DFT results

L21 MnCo2Sn
functional: HSE12s
density of states within about 0.4 eV of the Fermi level: 0.502 states/eV per atom
spin polarisation near the Fermi level: -59.90 %
largest spin moment on one atom: 4.041 μB
measured: ordered moment 3.6 μB (L2_1, for Mn)

CoPtNiSi3 (R3m)
functional: MS2
theoretical band gap: 0.0 eV